First-principles data

According to PBEsol, InGa3Al2P2As4 [P1] (+2% uniaxial strain along [100], other dimensions held) has a hole effective mass (harmonic mean over directions) of 0.155 m0, an E_strain of 3.691 meV/atom and a uniaxial stress (tension positive) of 2.573 GPa.